A surface Ru atom (bonded to 9 Ru, and to 2 C and Ru of the adsorbate; 0.2 Å above the adsorbate-free surface's top heavy atom; one of 2 alike) beside intact adsorbed tricarbonyl(1,3-cyclohexadiene)ruthenium on bare Ru(0001) slab (coverage 0.99 per nm²) was studied in RPBE ΔSCF on r2SCAN+rVV10 geometries (remark: its lab check passed, but had no case like this; at best metastable, as a reacted form is lower), where its E_B(Ru 3d5/2) (E_F = 0, calibrated to one experimental line) equals 279.71 eV and its binding energy offset of the ruthenium 3d5/2 photoemission peak from the substrate's own peak equals -0.29 eV.

A surface Ru atom (bonded to 6 Al and 4 Ru, and to O of the adsorbate; level with the adsorbate-free surface's top heavy atom) beside reacted NO (split into N (on Al and Ru) and O (on Al and Ru)) on RuAl(110) (clean surface) (coverage 1.00 per nm²) was studied in PBEsol ΔSCF on r2SCAN+rVV10 geometries (remark: its lab check passed, but had no case like this; its calibration, in a metal, may not carry over; other products may be lower), where its E_B(Ru 3d5/2) (E_F = 0, calibrated to one experimental line) equals 278.70 eV.